First-principles data

1. adsorbed SiH3OH on Mo(111): rev-vdW-DF2 (remark: this method missed its lab check on binding energies) harmonic ΔG_ads at 200 °C, 10 Pa -0.63 eV, harmonic ΔG_ads at 300 °C, 10 Pa -0.38 eV, harmonic ΔG_ads at 400 °C, 10 Pa -0.13 eV
2. aqueous cleavage of the Hf-O bond of Hf(OH)3-OTi(OH)3 (a cluster model of doped or mixed HfO2) by HF, microsolvated by 3 extra waters, 1 mol/L etchant, metal binds the entering ligand first: ωB97M-V/C-PCM//B3LYP-D4 (remark: this method missed its lab check; the change with temperature is unreliable; the metal has fewer neighbors than in many solids, so may react far more easily than its film; the metal may hold too few waters; ωB97M-V's barriers on metals are below measured ones; forms with a further bridge, which can be much lower, were left out) decadic logarithm of the Eyring–Polanyi rate per bond in s⁻¹ at 80 °C with etchant at 1 mol dm⁻³ 0.0
3. Pca2₁ HfO2 with 3.12% Sr on cation sites, compensated by vacancies on 1.56% of O sites, film orientation (001), biaxial strain -2%, one Hf31SrO63 SQS, switching path: uniform, polar ↔ spacer layer swap: r2SCAN+rVV10 volume per cation at the transition state 32.48 Å^3, calculated band gap (at the transition state) 4.45 eV
4. formation of SiH3N(CH2)(CH3) and H2 from SiH3N(CH3)2 and a free H atom via gas-phase abstraction: r2SCAN-D4//ωB97X-D3(BJ) enthalpy change from reactants to products at 298 K -63.9 kJ/mol
5. Ba3Ge5 in Cmcm, r2SCAN structure, axes b < a < c: LAK G/A (ballistic) across (001) 0.211 ×10¹⁵ S/m², G/A (ballistic) across (100) 0.183 ×10¹⁵ S/m², G/A (ballistic) across (010) 0.180 ×10¹⁵ S/m², G/A (ballistic) across (110) 0.196 ×10¹⁵ S/m², G/A (ballistic) across (101) 0.209 ×10¹⁵ S/m², G/A (ballistic) across (011) 0.206 ×10¹⁵ S/m²
6. isolated Cl⁰–Pb⁰ atom pair, lowest-lying state found, central collision (b = 0), energy in the centre-of-mass frame: scalar-relativistic r2SCAN (remark: not checked against measurements) r_min(E = 300 eV) 0.867 Å, r_min(E = 1000 eV) 0.624 Å, r_min(E = 3000 eV) 0.4355 Å
7. gas-phase silyl group transfer between NbF5 and SiHCl3 producing Nb(SiCl3)F4 and HF: ωB97M-V//ωB97X-D3(BJ) Eckart transmission coefficient for the highest-energy transition state at 100 °C 1.3, Eckart transmission coefficient for the highest-energy transition state at 200 °C 1.2, Eckart transmission coefficient for the highest-energy transition state at 300 °C 1.1, Eckart transmission coefficient for the highest-energy transition state at 400 °C 1.1
8. a-InZnO (In:Zn = 1:3), O atom (neighbours Zn at 1.95 Å (which has 4 O), Zn at 2.07 Å (4 O), Zn at 2.08 Å (4 O), In at 2.11 Å (5 O); 2.44 Å from the defect) at an O vacancy (charge 0; the missing O was bonded to 3 In and 1 Zn; nearest metals In at 2.0 Å, In at 2.0 Å, In at 2.7 Å, Zn at 2.7 Å and Zn at 2.9 Å), spectral broadening 1 eV, measured ZnO peak used as the energy calibration standard: LAK with a full core hole on r2SCAN geometries (remark: such values missed their lab check; a learned potential made the glass; it may ionize in a larger cell) X-ray absorption onset E_onset at the O K edge (0.25 Mb criterion) 531.97 eV, O K-edge XAS intensity-weighted average energy (IWAE, 528–548 eV) 538.18 eV, position of the 1st of 2 absorption peaks at the O K edge 534.0 eV, O K-edge absorption peak energy (2nd of 2 peaks) 546.4 eV
9. w-GaN with Be at 18.8% of the metal sites and charge-balancing vacancies at 6.25% of the N sites, unstressed single-domain crystal, disorder represented by a single Ga39Be9N45 quasirandom cell: HSE (remark: not checked against measurements) stiffness tensor element c11 318 GPa, stiffness tensor element c12 119 GPa, stiffness tensor element c13 92 GPa, stiffness tensor element c33 349 GPa, stiffness tensor element c44 87 GPa
10. one W atom on free-standing graphene with a divacancy whose 4 rim atoms are replaced by N: HSE06+rVV10 on r2SCAN+rVV10 geometries (remark: the same calculation in r2SCAN+rVV10 missed its lab check) binding energy at the global-minimum site with respect to the free atom, positive if bound 7.58 eV, saddle-point energy for permeation relative to the free atom -7.29 eV, energy relative to an adatom on the pristine sheet at its deepest site -7.02 eV, transition-state energy for passing through the sheet, relative to an adatom on the pristine sheet -6.74 eV
11. gas-phase reaction VFCl3 → VCl3 + F: PBE0-D3(BJ) r(V-F), leaving ligand, reactant geometry 1.708 Å, total bond order to the leaving ligand (Wiberg-Mayer analysis) 0.90, relaxed stretching force constant of the bond being broken 486 N/m, Bader charge of the leaving ligand in the reactant -0.58 e, D_e to unrelaxed fragments 471 kJ/mol
12. amorphous InGaZnO4 of low density (5.24 g/cm³), Zn atom (bonded to 4 O; 3.36 Å from the defect) at an O vacancy (charge +2; the missing O was bonded to 1 Ga and 2 Zn; nearest metals Zn at 2.1 Å, Zn at 3.1 Å, Zn at 3.3 Å, Zn at 3.4 Å and In at 3.4 Å): LAK on r2SCAN geometries (remark: such values missed their lab check; a learned potential made the glass; includes a lasting rearrangement of the glass; the sign means little, as η is near 1) ⁶⁷Zn C_Q 25.5 MHz
13. a-In–Ga–Zn–O with cation ratio In:Ga:Zn = 1:1:4, O atom (bonded to 2 In and 2 Zn at 2.02 to 2.26 Å), defect-free, melt-quenched sample 1: r²SCAN (remark: such values missed their lab check; a learned potential made the glass) ¹⁷O quadrupolar coupling constant C_Q 4.11 MHz, asymmetry η_Q of the quadrupole coupling tensor 0.24
14. methylated amorphous SiO2 (a model of SiOCH), with 2.8 Si-CH3 and 1.4 OH per nm², reaction O-H* + Ru(tmm)(CO)3 → O-Ru(CO)3(tmm·H)* (Ru(tmm)(CO)3 = tricarbonyl(trimethylenemethane)ruthenium) at a full inhibitor layer of (dimethylamino)dimethyl(3,3,3-trifluoropropyl)silane (bound by SiMe2(C2H4CF3)(NMe2) + H* → SiC5H10F3* + C2H7N; 0.7 per nm²), 1.45 nm² cell, gas at 10 Pa: transition-state theory on r2SCAN+rVV10 (remark: not checked against measurements; an unconfirmed saddle; includes a rearrangement of the surface; one patch of a glass that a learned potential made; the product can fall back, so it assumes a further step that takes 1 s; the slab may have a lower form; with estimated vibrations) log10 of net reaction events per site per second at 150 °C, disregarding competing reactions -20.8, log10 of net reaction events per site per second at 250 °C, disregarding competing reactions -19.5, log10 of net reaction events per site per second at 350 °C, disregarding competing reactions -18.6
15. (Ca, W) co-doped monoclinic Hf0.5Zr0.5O2 (P21/c) with 6.25% Ca and 6.25% W on the cation sites, relaxed lattice parameters and positions (zero stress), one Hf14Zr14Ca2W2O64 SQS, no configurational averaging: r2SCAN+rVV10 mean q_B(Ca) 1.57 e, mean q_B(Hf) 2.72 e, mean q_B(Zr) 2.68 e, mean q_B(W) 3.14 e, mean q_B(O) -1.33 e
16. a single Pt adatom on Si(111), with one H on each top Si atom, including any reaction with the surface: rev-vdW-DF2 (remark: the same calculation in r2SCAN+rVV10 missed its lab check; it reacts with the surface, and a lower structure may well be missing; the program warned about an electronic state) binding energy relative to the free atom (positive = bound) 4.48 eV